DFT (r2SCAN) predicts that NaAlP2S6 in Fdd2 has a hydrostatic pressure coefficient of the energy gap of -2.6 meV/GPa, a calculated band gap volume deformation potential of 0.05 eV, a calculated rate of change of the minimum vertical gap with the natural logarithm of volume of -0.76 eV and a B of 19.3 GPa.